First-principles data

crystal, space group, theory, calculated band gap [eV]
GaAl2Si4As3, R3m, r2SCANh, 1.29
ZnGa2SnN4, P-42m, HSE06, 1.86
Th₂Si, "I4/m, tetragonal", r2SCAN, 0.00
Rb2GeSbOS3I, P21, r2SCAN+rVV10, 2.55